- Ca₅Ga₆O₁₄ (calcium gallium oxide) (Cmc2₁, #36), interstitial hydrogen (Hᵢ): derived from the study of a defect (r2SCAN, against HSE06's band edges), and from the study of self-trapping (r2SCAN, with the carrier's self-interaction removed) energy cost of replacing a hole with a proton -1.41 eV
- zircon-type O₄PSc (I4₁/amd, #141), interstitial hydrogen (Hᵢ): derived from the study of a defect (r2SCAN, against HSE06's band edges), and from the study of self-trapping (r2SCAN, with the carrier's self-interaction removed) energy cost of replacing a hole with a proton -1.31 eV
- Cs₂LiVO₄ (cesium lithium vanadium oxide) (Cmc2₁, #36): derived from the study of a defect (r2SCAN, against HSE06's band edges), and from the study of self-trapping (r2SCAN, with the carrier's self-interaction removed) energy cost of replacing a hole with a proton -1.13 eV
- BaMgO₂ (barium magnesium oxide) (P3₁21, #152): derived from the study of a defect (r2SCAN, against HSE06's band edges), and from the study of self-trapping (r2SCAN, with the carrier's self-interaction removed) energy cost of replacing a hole with a proton -0.94 eV